DFT results

- RaBiO3 [R3]: r2SCAN meta-GGA D_calc 8.42 g cm⁻³, energy above the lowest-energy combination of other phases 118 meV atom⁻¹, E_coh per atom 4.28 eV/atom
- triclinic MnSb2Se5 [No. 2]: r2SCAN+rVV10 (remark: the magnetic order is undecided) largest site-resolved magnetic moment 3.23 μ_B, magnetization 0.17 T, abs(P(EF)) 99 %, energy by which FM order is favored over the best competing order 0.0 meV per magnetic atom